Simulation summary

formula & symmetry & case & theory & cell volume per atom [Å3/atom] \\
\hline
Ag2Cu3Al2 & C2/m & -1% uniaxial strain along [001] & vdW-DF & 15 \\
SrSnS$_3$ & R$\bar{3}$c, #167 & - & HSE06 & 24 \\